- GeBr4 on hydroxylated α-Al2O3(0001) with 15.3 bridging OH per nm², associative (non-dissociative) adsorption at 0.73 nm⁻²: rev-vdW-DF2//r2SCAN+rVV10 (remark: not checked against measurements) adsorption energy (negative if bound) -0.48 eV
- gaseous InF2Br, name: bromodifluoroindium: B2GP-PLYP-D3(BJ)//ωB97X-D3(BJ) (remark: not checked against measurements) vertical ionization energy 11.68 eV, adiabatic ionization energy 11.00 eV, vertical electron affinity 1.35 eV, adiabatic electron affinity 2.44 eV, anion vertical detachment energy 3.47 eV
- GaN (wurtzite), Yb content 33.3% of cation sites, no applied stress, one quasirandom Ga32Yb16N48 supercell, single-domain homogeneous reversal by way of the h-BN-type structure: r2SCAN+rVV10 (remark: not checked against measurements) switching barrier 238.7 meV per formula unit, energy of the reversed state relative to the start, with the dopants left in place 1.3 meV per formula unit, spontaneous polarization (half the charge switched along c) 109.4 μC/cm²
- 4H-SiC [P63mc], Fe on C's site, on the 2a site with 4 Si neighbours at a mean 1.89 Å: G₀W₀@r2SCAN + r2SCAN relaxation energies (remark: less sure for a partly filled d or f shell; the host's gap may be too narrow; not converged with the cell's size; not checked against measurements) transition level above valence band (+1/0) 1.76 eV
- amorphous HfSiO4 network, one H2O molecule, one amorphous cell, at its Si7O7 ring bottleneck, nearest atom 2.25 Å from the center in the gas-free matrix, minimum penetrant–matrix distance H–O 2.01 Å: r2SCAN on r2SCAN+rVV10 geometries (remark: not checked against measurements; a learned potential made the glass; for the intact gas, which may also react with the glass; one of the path's saddles is unconfirmed, so the barrier may be too low; a lower path may be missing) barrier to permeation (highest point of the easiest path through the glass, relative to the free gas) 0.22 eV, barrier to diffusion (highest point of the easiest path through the glass, relative to the lowest site) 1.35 eV
- gaseous PH(SiH3)⁻, singlet, anion of: hydrido(silyl)phosphorus: ωB97X-D3(BJ) zero-point energy 0.874 eV, lowest harmonic wavenumber 214 cm-1, highest harmonic wavenumber 2344 cm-1
- freestanding anatase-phase (I41/amd) TiO2 nanosheet with (101) faces and 4 cation layers, 4 adsorbed HF per face in a 2×1 cell (39 Å²): r2SCAN+rVV10 (remark: not checked against measurements; some molecules are loosely bound and turn easily; sensitive to the arrangement of H) mean bond length of F bound to 1 cation (at the face with the lower vacuum level) 1.87 Å, mean Bader charge of F bound to 1 cation (at the face with the lower vacuum level) -0.70 e, mean bond length of F bound to 2 cations (at the face with the lower vacuum level) 2.01 Å, mean Bader charge of F bound to 2 cations (at the face with the lower vacuum level) -0.72 e, mean Bader charge of FH bound to no cations (at the face with the lower vacuum level) -0.01 e, mean bond length of O bound to 2 cations (at the face with the lower vacuum level) 1.87 Å
- amorphous MgSiO3 network, reaction Si-O + HF → Si-F + H-O of one molecule with one Si-O bond, local environment of one typical 1.62 Å bond: 4 O around the attacked Si, 1 Si and 2 Mg around the leaving O, whose remaining bonds make 98° and 130° with that bond: r2SCAN on r2SCAN+rVV10 geometries (remark: not checked against measurements; a learned potential made the glass; other bonds change too; the search is unsure in glasses with a metal) energy of the molecule beside the bond before it reacts (relative to the free gas and the empty glass) -1.03 eV
- N_Te + V_Te (same atomic plane) in a free-standing 2H-MoTe2 ML: dielectric-dependent range-separated hybrid r2SCAN highest stable charge 1 e, lowest stable charge -1 e
- clean W(110) surface, tricarbonyl(cycloheptatriene)molybdenum adsorbed on a full inhibitor layer of 3-hexyne (bound by hexyne → C6H9* + ½ H2; 3.4 per nm²), less one molecule per cell,, simulation cell cross-section 1.48 nm²: r2SCAN+rVV10 (remark: not checked against measurements; it binds more strongly between the inhibitors) molecular adsorption energy (negative if bound) -0.77 eV
- reaction MoO2(acac)* → MoO(acac)* + O* on Mo(111), acac: acetylacetonate: r2SCAN+rVV10//rev-vdW-DF2 (remark: this method puts whole depositions too far uphill) reaction energy (each species adsorbed separately) -0.09 eV
- clean Ru(0001) surface, reaction HfCl4 → HfCl3* + Cl* at a full inhibitor layer of pivalic acid (bound by tBuCOOH → C5H9O2* + ½ H2; 3.8 per nm²), less one molecule per cell,, 10 Pa gas pressure, 1.57 nm² cell: transition-state theory on optB88-vdW//r2SCAN+rVV10 (remark: not checked against measurements; from a constrained structure, not a true saddle; the inhibitors move aside, over an unknown barrier; the rate leaves out the wait in a deeper state, so may be far too fast; the top may be a constrained point on the way into the layer; with estimated vibrations) log10 of the net rate per site in s⁻¹, ignoring competing reactions (150 °C) -1.7, log10 of the net rate per site in s⁻¹, ignoring competing reactions (250 °C) -1.4, log10 of the net rate per site in s⁻¹, ignoring competing reactions (350 °C) -1.1